Simulation summary

Compound; Case; Functional; Remark; Transition-state interatomic distance of the Co–C bond broken in the reaction [angstrom]; Lower limit of the transition-state imaginary frequency [cm-1]
clean Rh(111); reaction CCTBA → CO* + C11H10Co2O5* (dissociative adsorption), periodic surface cell, 0.99 nm²; r2SCAN+rVV10; r2SCAN+rVV10's magnetism here may be an artefact; 2.24; 134